When ordered Cd₀.₂₅Zn₀.₇₅Se₀.₅Te₀.₅ [Pm] (+2.4% (001) biaxial strain) is calculated with DFT-PBEsol, the mean electron effective mass is 0.06 m_e. We ran DFT-PBE on ordered BaZr₀.₅Ti₀.₅O₃ [P4/mmm] (+3% (001) biaxial strain) (remark: doubtful) and found that its mean electron effective mass is 0.72 m_e. We ran DFT-PBEsol on GaAl₂P₃ [C222] (-3% (010) biaxial strain) (remark: doubtful) and found that its mean electron effective mass is 0.34 m_e. When CaSrHf2O6 [P4/mmm] is calculated with DFT-PBEsol, the mean electron effective mass is 0.47 m_e. We ran DFT-PBEsol on GaAl₅P₆ [Cm] (+3% (100) biaxial strain) and found that its mean electron effective mass is 0.37 m_e. We ran DFT-PBE on BaAl2SnO6 [R32] (at 6 GPa) and found that its mean electron effective mass is 0.19 m_e. When ordered LiTa₀.₅Nb₀.₅O₃ [R3] is calculated with DFT-PBEsol (remark: doubtful), the mean electron effective mass is 1.21 m_e. We ran DFT (LDA) on Mg₂GeZnO₄ [Amm2] and found that its mean electron effective mass is 0.83 m_e. We ran DFT-r2SCAN on a two-dimensional structure of Sb₂Se₂Te (uniaxial ΔL/L_0 = +0.75% along the in-plane direction orthogonal to a shortest lattice vector) and found that its mean electron effective mass is 0.12 m_e. We ran DFT-PBEsol on Ni₃SO₆ [R3] and found that its mean electron effective mass is 1.81 m_e. We ran PBE+D3(BJ) on SiMoN₂F₄ [Amm2] (at the lattice parameters of GeMoN₂F₄) (remark: doubtful) and found that its mean electron effective mass is 2.75 m_e. When K₄TiCO₆ [C2] is calculated with DFT-r2SCAN, the mean electron effective mass is 0.63 m_e. We ran DFT-PBE on ordered In₀.₅Ga₀.₅AlS₃ [R3] and found that its mean electron effective mass is 0.13 m_e. When SbNbC₂ [R3m] is calculated with PBE+D3(BJ), the mean electron effective mass is 0.40 m_e. We ran DFT-PBEsol on ordered Hf₀.₂₅Ti₀.₇₅O₂ [Cmmm] ((010) in-plane biaxial strain of +1.5%, no out-of-plane cell relaxation) (remark: doubtful) and found that its mean electron effective mass is 1.04 m_e. When 2H-SiC [P63mc] (-1% uniaxial strain along [0001]) is calculated with WC, the mean electron effective mass is 0.35 m_e. As measured, unstrained SiC (α, wurtzite, P63mc) has an electron mass of 0.6 m_e.